DFT results

[DFT (PBEsol)] w-AlN, Sᵢ center, lowest-energy structure on the migration pathway (remark: depends on the cell's size; a rival form or path lies close; not checked against measurements): lowest principal value of the elastic dipole (positive if it expands the crystal) (charge -2, Fermi level at the valence band top) = 9.2 eV, middle principal value of the elastic dipole (positive if it expands the crystal) (charge -2, Fermi level at the valence band top) = 35.6 eV, highest principal value of the elastic dipole (positive if it expands the crystal) (charge -2, Fermi level at the valence band top) = 36.4 eV
[r2SCAN meta-GGA] Si-I, (Naᵢ + B_Si) complex, most stable geometry for each charge state: lowest principal value of the elastic dipole (positive if it expands the crystal) (charge 0) = -2.5 eV, middle principal value of the elastic dipole (positive if it expands the crystal) (charge 0) = -0.4 eV, highest principal value of the elastic dipole (positive if it expands the crystal) (charge 0) = -0.4 eV
[r2SCAN meta-GGA] monoclinic HfO₂ (No. 14), Tiᵢ center, most stable geometry for each charge state (remark: the spin is unsure; not checked against measurements): lowest principal value of the elastic dipole (positive if it expands the crystal) (charge +2, Fermi level at the valence band top) = -1.3 eV, middle principal value of the elastic dipole (positive if it expands the crystal) (charge +2, Fermi level at the valence band top) = 9.8 eV, highest principal value of the elastic dipole (positive if it expands the crystal) (charge +2, Fermi level at the valence band top) = 21.7 eV
[DD-r²SCAN] 4H-CSi (No. 186), Ru_Si center, most stable geometry for each charge state (remark: not checked against measurements): lowest principal value of the elastic dipole (positive if it expands the crystal) (charge -1, Fermi level at the valence band top) = 5.7 eV, middle principal value of the elastic dipole (positive if it expands the crystal) (charge -1, Fermi level at the valence band top) = 5.7 eV, highest principal value of the elastic dipole (positive if it expands the crystal) (charge -1, Fermi level at the valence band top) = 16.2 eV
[DD-r²SCAN] periclase (MgO), B_Mg center, most stable geometry for each charge state (remark: not checked against measurements): lowest principal value of the elastic dipole (positive if it expands the crystal) (charge +1, Fermi level at the valence band top) = 1.1 eV, middle principal value of the elastic dipole (positive if it expands the crystal) (charge +1, Fermi level at the valence band top) = 1.1 eV, highest principal value of the elastic dipole (positive if it expands the crystal) (charge +1, Fermi level at the valence band top) = 7.7 eV
[HSE06 hybrid DFT] monoclinic O₂Zr, Wᵢ center, lowest-energy structure on the migration pathway (remark: a rival form or path lies close; not checked against measurements): lowest principal value of the elastic dipole (positive if it expands the crystal) (charge +2, Fermi level at the valence band top) = 8.9 eV, middle principal value of the elastic dipole (positive if it expands the crystal) (charge +2, Fermi level at the valence band top) = 21.1 eV, highest principal value of the elastic dipole (positive if it expands the crystal) (charge +2, Fermi level at the valence band top) = 23.0 eV
[DD-r²SCAN] beta-Ga₂O₃, (Li_Ga + F_O) complex, most stable geometry for each charge state (remark: the supercell may bias an open shell's anisotropy; not checked against measurements): lowest principal value of the elastic dipole (positive if it expands the crystal) (charge +1, Fermi level at the valence band top) = 0.3 eV, middle principal value of the elastic dipole (positive if it expands the crystal) (charge +1, Fermi level at the valence band top) = 2.3 eV, highest principal value of the elastic dipole (positive if it expands the crystal) (charge +1, Fermi level at the valence band top) = 6.4 eV
[HSEsol] wurtzite GaN, Ti_Ga center, most stable geometry for each charge state (remark: not checked against measurements): lowest principal value of the elastic dipole (positive if it expands the crystal) (charge +1, Fermi level at the valence band top) = -1.0 eV, middle principal value of the elastic dipole (positive if it expands the crystal) (charge +1, Fermi level at the valence band top) = 3.9 eV, highest principal value of the elastic dipole (positive if it expands the crystal) (charge +1, Fermi level at the valence band top) = 3.9 eV
[HSE06 hybrid DFT] α-quartz O₂Si, (v_O + v_O) complex, most stable geometry for each charge state (remark: not checked against measurements): lowest principal value of the elastic dipole (positive if it expands the crystal) (charge 0) = -12.4 eV, middle principal value of the elastic dipole (positive if it expands the crystal) (charge 0) = -3.7 eV, highest principal value of the elastic dipole (positive if it expands the crystal) (charge 0) = -0.6 eV
[DD-r²SCAN] InGaZnO4 (P2/m), F on O's site next to Li on Zn's site, with its cations ordered, in its lowest form at each charge (remark: the supercell may bias an open shell's anisotropy; not checked against measurements): lowest principal value of the elastic dipole (positive if it expands the crystal) (charge +2, Fermi level at the valence band top) = 1.8 eV, middle principal value of the elastic dipole (positive if it expands the crystal) (charge +2, Fermi level at the valence band top) = 5.4 eV, highest principal value of the elastic dipole (positive if it expands the crystal) (charge +2, Fermi level at the valence band top) = 11.1 eV
[HSEsol] α-Al₂O₃, (Hᵢ + v_Al) complex, most stable geometry for each charge state (remark: the spin is unsure; the supercell may bias an open shell's anisotropy; not checked against measurements): lowest principal value of the elastic dipole (positive if it expands the crystal) (charge 0) = 0.9 eV, middle principal value of the elastic dipole (positive if it expands the crystal) (charge 0) = 5.0 eV, highest principal value of the elastic dipole (positive if it expands the crystal) (charge 0) = 9.0 eV
[DD-r²SCAN] C (No. 227), (Mg_C + As_C) complex, most stable geometry for each charge state: lowest principal value of the elastic dipole (positive if it expands the crystal) (charge -1, Fermi level at the valence band top) = 36.6 eV, middle principal value of the elastic dipole (positive if it expands the crystal) (charge -1, Fermi level at the valence band top) = 69.0 eV, highest principal value of the elastic dipole (positive if it expands the crystal) (charge -1, Fermi level at the valence band top) = 69.0 eV
[r2SCAN meta-GGA] ordered Hf₀.₅Zr₀.₅O₂ (No. 7), Znᵢ center, alloy with ordered site occupancies, in the most stable geometry found along its diffusion pathway (remark: a rival form or path lies close; not checked against measurements): lowest principal value of the elastic dipole (positive if it expands the crystal) (charge +2, Fermi level at the valence band top) = 11.3 eV, middle principal value of the elastic dipole (positive if it expands the crystal) (charge +2, Fermi level at the valence band top) = 13.1 eV, highest principal value of the elastic dipole (positive if it expands the crystal) (charge +2, Fermi level at the valence band top) = 24.7 eV
[DD-r²SCAN] BN (F-43m), vacancy of B next to interstitial H, in its lowest form at each charge (remark: not checked against measurements): lowest principal value of the elastic dipole (positive if it expands the crystal) (charge -2, Fermi level at the valence band top) = 3.4 eV, middle principal value of the elastic dipole (positive if it expands the crystal) (charge -2, Fermi level at the valence band top) = 9.7 eV, highest principal value of the elastic dipole (positive if it expands the crystal) (charge -2, Fermi level at the valence band top) = 9.7 eV
[r2SCAN meta-GGA] θ-NTa, Fe_Ta center (remark: not checked against measurements): lowest principal value of the elastic dipole (positive if it expands the crystal) = -11.7 eV, middle principal value of the elastic dipole (positive if it expands the crystal) = -3.6 eV, highest principal value of the elastic dipole (positive if it expands the crystal) = -3.6 eV
[DD-r²SCAN] bixbyite In₂O₃, (v_In + Si_In) complex, most stable geometry for each charge state (remark: not checked against measurements): lowest principal value of the elastic dipole (positive if it expands the crystal) (charge -2, Fermi level at the valence band top) = -9.9 eV, middle principal value of the elastic dipole (positive if it expands the crystal) (charge -2, Fermi level at the valence band top) = 1.3 eV, highest principal value of the elastic dipole (positive if it expands the crystal) (charge -2, Fermi level at the valence band top) = 12.7 eV